| Compound | Space group | System | Method | Remark | E_surf [J/m2] |
|---|---|---|---|---|---|
| VNi3 | Pmmn | (001) surface, 8.7 Å film | MEAM (force field) | - | 2.01 |
| ordered Cd0.2Zn0.8S | Imm2, no. 44 | (010) face, slab thickness = 9.6 Å | HSE06 hybrid DFT | - | 0.45 |
| SrHg3 | P6_3/mmc, no. 194 | (0001) face, slab thickness = 10.2 Å | DFT (PBEsol) | - | 0.55 |
| SrCo2N2 | I4/mcm | (100) surface, 12.0 Å film | MACE-MPA-0 (machine-learned potential) | - | 1.51 |
| MoCr | Fd-3m | (110) surface, 8.5 Å film | DFT (PBEsol) | - | 3.21 |
| NbRu2RhAl2 | P4mm, no. 99 | (110) face, slab thickness = 4.3 Å | GAM | doubtful: it includes the strain energy of another functional's geometry | 2.53 |
| Y2NiGe6 | Amm2 | (010) surface, 5.9 Å film | DFT (PBEsol) | - | 1.25 |
| TaNb2VC2 | P3m1, no. 156 | (11-20) face, slab thickness = 7.7 Å | MACE-MPA-0 (machine-learned potential) | - | 2.84 |
| ZrTi2Mn | P4/mmm, no. 123 | (110) face, slab thickness = 4.2 Å | HSEsol | doubtful: it includes the strain energy of another functional's geometry | 2.11 |
| Sr2ZnNAs | P2_1/m, no. 11 | (100) face, slab thickness = 19.5 Å | rSCAN | doubtful: it includes the strain energy of another functional's geometry | 0.63 |
| Ni2Ga2Al | P-3m1, no. 164 | (11-20) face, slab thickness = 6.0 Å | MACE-MPA-0 (machine-learned potential) | - | 1.31 |
| Rh4Ni | I4/m, no. 87 | (110) face, slab thickness = 12.5 Å | r2SCAN+rVV10 | - | 3.14 |
| LaPdZnGa2 | I-4m2, no. 119 | (100) face, slab thickness = 4.3 Å | DFT (PBEsol) | - | 1.24 |
| In3GaNAs3 | Cm, no. 8 | (010) face, slab thickness = 6.0 Å | r2SCAN meta-GGA | - | 0.57 |
| Rb2SiH5F | I4mm, no. 107 | (100) face, slab thickness = 5.7 Å | DFT (PBEsol) | - | 0.19 |
| ordered HgSe0.5Te0.5 | Pmn2_1, no. 31 | (110) face, slab thickness = 4.0 Å | PET-OMat-S (machine-learned potential) | - | 0.13 |